First-principles data

Cd2Zn3S4Se [Imm2], (100) surface, 5.9 Å film by HISS => electron affinity χ 3.47 eV
BaTiO<sub>3</sub> (barium titanium oxide) [P2<sub>1</sub>/m, monoclinic], (001) surface plane, 18.9 Å film by r2SCAN+rVV10+SOC => electron affinity χ 1.29 eV [experiment: BaTiO3 (phase not stated): electron affinity = 3.82 eV (conduction band minimum relative to vacuum)]
RbAuS<sub>2</sub> [P4/mbm, tetragonal], (100) surface plane, 15.3 Å film by HSE12s => electron affinity χ 4.21 eV
Al<sub>3</sub>AsSb<sub>2</sub> [P6<sub>3</sub>mc, hexagonal], (10-10) surface plane, 3.7 Å film by DFT-r2SCAN => electron affinity χ 3.47 eV